Calculated properties

* Li2AgBi in F-43m: GGA-PBEsol energy of formation -0.38 eV per atom
* TaNiSi in #216: revPBE (remark: without LO-TO splitting) top optical phonon 294 cm⁻¹
* beta-GaS in P63/mmc, +0.75% uniaxial strain along [1-100]: PBE+D3(BJ) calculated band gap 1.51 eV [measured: unstrained GaS (P63/mmc): band gap 2.5 eV]
* SnPbGe₂ in #25: GGA-PBE energy of formation 0.17 eV per atom